perturbation theory (r2SCAN) predicts that CuMgInTe3 in C2221 (temperature: 600, bands: hse06, carriers: holes, doping: 19) has a high-frequency dielectric constant ε∞ used in the AMSET calculation of 8.6. DFT (r2SCAN) predicts that the (310) facet of Ta3O7F in Cmmm (remark: may be polar) has a specific surface energy of 1.22 J m-2. DFT (r2SCAN) predicts that the (100) facet of Ca4Cd3Pb in I4/mmm has an electron work function of 3.10 eV. r2SCAN+rVV10 predicts that CdSnSbP in Cc has a cell volume per atom of 29.4 Å³/atom. DFT-PBEsol gives Ni3Al7 in Im-3m a computed band gap Eg of 0.00 eV. DFT (r2SCAN) predicts that the (017) surface of VW2B4 in Immm has a specific surface energy of 2.76 J m-2. DFT (r2SCAN) predicts that Nb5B6 in Cmmm has a G-modulus of 214 GPa and a modulus of elasticity in tension of 511 GPa. DFT (r2SCAN) predicts that Li2HgGeO4 in I-42m has a magnetization M of 0.00 μB per atom.